Simulation summary

r²SCAN gives Ca3Ag8Zn [R3m] a Re(ε) at 633 nm of -13 and an Im(ε) at 633 nm of 6.8.
r²SCAN predicts that Ca2Pt4ZnSb3 [P-4m2] has a Ca 3d contribution to N(EF) in states per eV per Ca atom of 0.37, a Pt 5d contribution to N(EF) in states per eV per Pt atom of 0.30, a Zn 3d contribution to N(EF) in states per eV per Zn atom of 0.007, a Sb 5s contribution to N(EF) in states per eV per Sb atom of 0.045 and a Sb 5p contribution to N(EF) in states per eV per Sb atom of 0.41.